Computed values

Q: What does TASK on r²SCAN geometries give for 3C-SiC (F-43m) with As on 3.12% of the C sites (1.5×10²¹ cm⁻³) (periodic array of neutral dopants, at the undoped r2SCAN lattice, no spin-orbit coupling) (remark: not checked against measurements; the Fermi level is uncertain)?
A: The Fermi energy EF above the conduction-band minimum (CBM) is 0.603 eV.

Task: estimate the one-shot HSE06 on r²SCAN+rVV10 orbitals and geometries result for an unsupported (101) slab of rutile SnO2 (space group P42/mnm) containing 6 cation layers (relaxed in-plane lattice parameters, as-cut surface areas, clean surfaces) (remark: not checked against measurements; a one-shot gap may be too wide; the k-mesh can miss a band edge).
Answer: Eea averaged over the two sides 5.94 eV and calculated energy gap (counting any surface states) 2.5 eV

Task: estimate the ωB97M-V//ωB97X-D3(BJ) result for the gas-phase dissociative ionization e⁻ + IrMeCl2 → IrCl2 + CH3⁺ + 2 e⁻ (remark: not checked against measurements).
Answer: thermochemical onset at 0 K 11.98 eV

Task: estimate the PBE0-D3(BJ) on r²SCAN+rVV10 geometries result for the reaction Si-N + H2O → Si-OH + H-N of one molecule with one Si-N bond in amorphous hydrogenated silicon carbonitride (a-SiCN:H) containing 21 at.% hydrogen (Si46N32C26H28 model) (cleavage of one typical 1.79 Å bond between the attacked Si (bonded to 3 N, 1 C) and N (bonded to 3 Si, at 116° and 120° to the cleaved bond)) (remark: the glass is a bond-switching model; this glass's gap and easiest reactions may be those of defects; the attacked bond doesn't fully break; a higher saddle may lie on the way).
Answer: calculated supercell bandgap at the Γ point in the transition state 4.69 eV

Task: estimate the transition-state theory on optB88-vdW//r²SCAN+rVV10 result for the reaction [C6H4N3]* + Mo(CO)6 → [C6H4N3]Mo(CO)5* + CO at a full inhibitor layer of benzotriazole (bound by benzotriazole + NH2* → C6H4N3* + NH3; 3.4 per nm²), less one molecule per cell, on non-crystalline Si3N4 with 4.3 surface NH2 and 4.3 surface NH per square nanometer (A = 1.16 nm², P = 10 Pa) (remark: not checked against measurements; an unconfirmed saddle; its edge-sharing tetrahedra may be unusually reactive; one patch of a glass that a learned potential made; the slab has a lower form; with estimated vibrations).
Answer: Arrhenius activation energy of the surface reaction starting from the adsorbed state at 250 °C 1.31 eV, log k (base 10, k in s⁻¹) for the surface reaction from the adsorbed state at 250 °C 0.2, log10 of the rate constant of the reverse reaction in s⁻¹ at 250 °C 9.1 and log10 of the fraction of impinging molecules that react at 250 °C -8.8

Task: estimate the r²SCAN+rVV10 result for initially bare wurtzite ZnO(10-10) after replacing 1.5 O per nm² by 2 Cl apiece (lateral cell area of 1.34 nm²).
Answer: broken backbonds per supercell 0.0

Q: What does scalar-relativistic ωB97M-V give for an isolated pair of neutral Zr and Cs atoms (lowest electronic state found, relative to the separate atoms) (remark: not checked against measurements)?
A: The pair potential V(r) at r = 2.4 Å is 1.060 eV, the pair potential V(r) at r = 2.6 Å is 0.240 eV, the pair potential V(r) at r = 2.8 Å is -0.173 eV and the pair potential V(r) at r = 3 Å is -0.419 eV.

Q: What does r²SCAN give for an O atom (bonded to 2 In and 1 Ga at 1.81 to 2.19 Å) in amorphous indium-gallium oxide (3:1 In:Ga) (quenched sample no. 2, free of defects) (remark: such values missed their lab check; a learned potential made the glass)?
A: The NQCC C_Q for ¹⁷O is 5.37 MHz and the EFG tensor asymmetry is 0.58.

Task: estimate the HSE06 ΔSCF on r²SCAN geometries result for C on Al's site next to interstitial H in alpha-Al2O3 (R-3c) (charge 0, atom: C with 1 H at 1.04 Å and 3 O at 1.45 Å, part of the defect) (remark: such values missed their lab check).
Answer: C 1s core-level binding energy shift relative to substitutional C on the Al site in charge state +1 -3.08 eV

Task: estimate the r²SCAN+rVV10 result for the reaction AlMe2(OiPr) → AlMe(OiPr)* + Me* (AlMe2(OiPr) = isopropoxodimethylaluminium) on amorphous HfO2 with 6.7 OH/nm² (lateral cell area: 1.19 nm²) (remark: this method missed its lab check on barriers; includes a rearrangement of the surface; one patch of a glass that a learned potential made).
Answer: activation energy from the adsorbed state 0.77 eV

Task: estimate the PBEsol result for fluorine on the silicon site (FSi) in ruthenium monosilicide (Pm-3m) (remark: not checked against measurements; may not be converged with the cell's size).
Answer: relative formation energy of F (most stable site = 0) under extreme Ru-rich conditions, at which a native defect forms at no energy cost 0.00 eV, relative formation energy of F (most stable site = 0) under extreme Si-rich conditions, at which a native defect forms at no energy cost 1.76 eV and ΔEf relative to the most stable F site (midpoint chemical potentials) 0.21 eV

Task: estimate the r²SCAN-D4//ωB97X-D3(BJ) result for the encounter complex for gas-phase conversion of RhCl(PF3)2 and AlH(CH3)2 into RhH(PF3)2 and Al(CH3)2Cl by ligand exchange (spin multiplicity 1) (remark: not checked against measurements).
Answer: H − H(separated reactants) at 298 K -163.0 kJ/mol

Task: estimate the LAK + Landauer transport result for the extrinsic stacking fault on (1 1 1) with displacement vector 1/6[1 1 -2] on each of two planes in fcc Au (remark: the same calculation in r2SCAN missed its lab check).
Answer: RA product 0.0343 fΩ m², mean electron reflection probability 2.83 % and G/A (Landauer) 0.8255 ×10¹⁵ S/m²

Task: estimate the r²SCAN+rVV10//rev-vdW-DF2 result for the reaction Rh(Me-amd)(CO)2* → Rh(CH3NC(CH3)NCH2)(CO)2* + H* on Al/Rh-terminated RhAl(110) (Me-amd: N,N'-dimethylacetamidinate) (remark: the same calculation in rev-vdW-DF2 missed its lab check).
Answer: activation barrier relative to the adsorbed reactant 0.92 eV and transition-state level on the energy profile, with the gas-phase reactant as zero -2.50 eV

Q: What does LDA give for ZrO2 in the polar orthorhombic phase (space group Pca2_1, No. 29) with uncompensated V_O on 1.56% of O sites (Zr32O63 supercell, 0% biaxial strain in the (001) film plane, monodomain, long axis in direction 1 and fluorite-referenced polarization in direction 3) (remark: not checked against measurements)?
A: The out-of-plane d33,f of a substrate-clamped film is -5.68 pm/V.

Q: What does rev-vdW-DF2 give for an ordered monolayer of the thiol C11H24S (R-SH → RS* + ½ H2, R = undecyl) on bare Mo(110) (remark: this kind of calculation missed its lab check)?
A: The grafting density giving the lowest per-molecule energy (of 3.58, 4.09 and 4.77) is 3.58 molecules/nm².

Task: estimate the r²SCAN+rVV10//rev-vdW-DF2 result for bond scission in Ta(CH3O)5* giving Ta(CH3O)4* and CH3O* on the Al-terminated (110) facet of Al3Ta bearing 17.2 Al adatoms per nm² (simulation cell of 1.86 nm² in the surface plane) (remark: the same calculation in rev-vdW-DF2 missed its lab check on clean surfaces' barriers; the barrier may be too high, as the path starts above the reactants' lowest state).
Answer: activation barrier relative to the adsorbed reactant 0.83 eV and transition-state level on the energy profile, with the gas-phase reactant as zero -1.61 eV

Q: What does HSE06 give for monoclinic P21/c Hf0.5Zr0.5O2 co-doped with La (12.5%) and W (6.25%) on the cation sublattice (zero stress, one Hf13Zr13La4W2O64 special quasirandom structure (SQS)) (remark: not checked against measurements; the monoclinic phase is strongly distorted)?
A: The calculated energy gap (counting any defect levels) is 4.3 eV.

Task: estimate the rev-vdW-DF2//r²SCAN+rVV10 result for the etch step SF6(g) → 5 F (each on 3 Nb) + SF (on 3 Nb) (SF6 breaking its S-F bond) on clean Nb(110) surface (lateral cell area of 1.23 nm²) (remark: not checked against measurements).
Answer: activation barrier relative to the adsorbed state -0.03 eV, transition state energy with respect to the separated reactants -0.21 eV, activation energy of the reverse reaction 14.82 eV and largest cumulative energy rise between any state and a later one on the reaction pathway 0.00 eV

Task: estimate the r²SCAN result for a C DB (C3≡C•, central C on a top-layer Si site) near the SiO2/4H-SiC interface (polar faces, model 4) (0.9 Å into the 4H-SiC from interface 1, the Si face, (0001), of 4H-SiC against SiO2, total charge +1, reaction: C-H + H in a bond of the channel → bare C + H2) (remark: one path at one site in one model; the bonds that change differ from those named; the reactants have a lower arrangement; only H's modes are counted; the same calculation in HSE06 missed its lab check).
Answer: zero-point energy of the transition state minus that of the reactant state, with hydrogen -0.149 eV, ΔZPE of the forward barrier for D -0.105 eV, zero-point vibrational energy correction to the reverse activation barrier, ordinary hydrogen (¹H) 0.052 eV, ΔZPE‡_rev (D) 0.037 eV, ΔZPE of reaction for H -0.201 eV and reaction ZPE change, products minus reactants, with D -0.142 eV

Task: estimate the HSE06 ΔSCF on r²SCAN+rVV10 geometries result for a Ti atom (bonded to 4 F, and to 2 O of the surface) of intact adsorbed TiF4 on (101) surface of α-cristobalite SiO2 with a single-silanol density of 4.9 nm⁻² (coverage = 0.61/nm2) (remark: not checked against measurements; less sure, as electrons probably drifted into a level that the hole pulls down; less sure for a transition metal in a compound).
Answer: shift in Ti 2p3/2 core ionisation energy relative to titanium attached to 4 F in TiF4 gas -1.38 eV

Q: What does r²SCAN give for an O atom (bonded to 2 In and 1 Ga; 3.89 Å from the defect) at an O vacancy (charge +2; the missing O was bonded to 2 In and 1 Ga; nearest metals Ga at 2.1 Å, In at 2.4 Å, In at 2.7 Å, Ga at 3.0 Å and Ga at 3.4 Å) in amorphous indium-gallium oxide (1:2 In:Ga) (remark: such values missed their lab check; a learned potential made the glass)?
A: The NQCC C_Q for ¹⁷O is -5.05 MHz and the EFG tensor asymmetry is 0.68.

Task: estimate the r²SCAN ΔSCF on r²SCAN+rVV10 geometries result for a C atom (bonded to H, 2 C and Mg; one of 4 alike) of intact adsorbed MgCp2 on bare Si(100), with buckled dimers (p(2×2)) (coverage 0.85 per nm²) (remark: its lab check passed, but had no case like this; partly dissociated, with a bond stretched by over 18%; less sure, as electrons probably drifted into a level that the hole pulls down).
Answer: binding energy Eb of the carbon 1s level with respect to the vacuum level of the surface without adsorbates (calibrated to one measured line) 289.80 eV

Q: What does r²SCAN+rVV10 give for the reaction Zr(CH3)3* + F* → Zr vacancy + ZrF(CH3)3(g) at a top Zr atom (originally bonded to already come out onto the surface, 6.4 Å from its site, and has 6 F) on fluorinated monoclinic ZrO2(-111) surface at a F coverage of 18.0 nm⁻² (reconstructed surface, 1.33 nm² cell) (remark: not checked against measurements; the surface has many rebuilt forms, and lower ones may exist; the surface is metastable, as it has a lower form)?
A: The desorption energy of the volatile etch product is 2.10 eV.